Calculated properties

Crystal	Symmetry	System	Functional	Traction (at a rigid opening of 1.4 Å) [GPa]	Traction (at a rigid opening of 1.9 Å) [GPa]	Traction (at a rigid opening of 2.6 Å) [GPa]	Traction (at a rigid opening of 3.6 Å) [GPa]
AlN (aluminum nitride)	F-43m, #216	cleavage on the (111) plane, interlayer spacing 1.89 Å at the cut, Al termination on one face and N on the other	DFT-r2SCAN	36.1	14.9	3.30	0.57